a-In–Ga–Zn–O with cation ratio In:Ga:Zn = 2:3:1, Ga atom (with a share of the trapped electrons; neighbours O at 1.85, 1.85 and 1.94 Å; nearest metal In at 2.70 Å; 1.68 Å from the defect) at an O vacancy with one H 2.5 Å away (charge -1; as H on metal; the missing O was bonded to 2 In, 1 Ga and 1 Zn; the metals nearest to the vacant site are In at 1.6 Å, Ga at 1.7 Å, Zn at 2.3 Å, In at 2.6 Å and In at 3.5 Å)
functional: DFT-r2SCAN
remark: a learned potential made the glass; metals trap two of the electrons, and in HSE06 such forms are almost never as stable as charge +1
defect-induced increase in the s-electron population of the atom's sphere: 0.07

low-density amorphous structure of InGaZnO₄ at 5.53 grams per cubic centimetre, In atom (with a share of the trapped electrons; neighbours O at 2.22, 2.23 and 2.26 Å; H at 1.82 Å; nearest metal In at 2.84 Å; 1.82 Å from the defect) at an O vacancy with one H 2.5 Å away (charge -1; as H on metal; the missing O was bonded to 4 In; the metals nearest to the vacant site are In at 1.9 Å, In at 2.0 Å, In at 2.5 Å, In at 2.7 Å and Ga at 3.6 Å)
functional: DFT-r2SCAN
remark: a learned potential made the glass; metals trap two of the electrons, and in HSE06 such forms are almost never as stable as charge +1; includes a lasting rearrangement of the glass
defect-induced increase in the s-electron population of the atom's sphere: 0.12